DFT results

Task: estimate the r2SCAN meta-GGA result for Sr3In4Pb [Cmcm].
Answer: small-sphere absorption in water over the 400–700 nm range 12 μm²/μm³ and small-sphere absorption in water over the 700–1350 nm range 3.6 μm²/μm³

Task: estimate the r2SCAN meta-GGA result for monoclinic Zr$_{2}$AlSi [P2$_{1}$/m].
Answer: small-sphere absorption in water over the 400–700 nm range 14 μm²/μm³ and small-sphere absorption in water over the 700–1350 nm range 5.9 μm²/μm³

Q: What does r2SCAN meta-GGA give for tetragonal Pd$_{2}$PtCu$_{5}$ [I4/mmm]?
A: The small-sphere absorption in water over the 400–700 nm range is 20 μm²/μm³ and the small-sphere absorption in water over the 700–1350 nm range is 4.2 μm²/μm³.

Task: estimate the r2SCAN meta-GGA result for BaCaPt4 [F-43m].
Answer: small-sphere absorption in water over the 400–700 nm range 20 μm²/μm³ and small-sphere absorption in water over the 700–1350 nm range 4.9 μm²/μm³

Q: What does r2SCAN meta-GGA give for orthorhombic Sc$_{6}$MgIr$_{5}$ [Immm]?
A: The small-sphere absorption in water over the 400–700 nm range is 20 μm²/μm³ and the small-sphere absorption in water over the 700–1350 nm range is 3.9 μm²/μm³.

Task: estimate the r2SCAN meta-GGA result for orthorhombic Sr$_{3}$Mg$_{9}$Ag$_{2}$ [Immm].
Answer: small-sphere absorption in water over the 400–700 nm range 29 μm²/μm³ and small-sphere absorption in water over the 700–1350 nm range 3.0 μm²/μm³

Task: estimate the r2SCAN meta-GGA result for trigonal Li$_{5}$In$_{4}$ [P$\bar{3}$m1].
Answer: small-sphere absorption in water over the 400–700 nm range 8.8 μm²/μm³ and small-sphere absorption in water over the 700–1350 nm range 5.8 μm²/μm³

Q: What does r2SCAN meta-GGA give for TiPdPtIn [F-43m]?
A: The small-sphere absorption in water over the 400–700 nm range is 14 μm²/μm³ and the small-sphere absorption in water over the 700–1350 nm range is 6.7 μm²/μm³.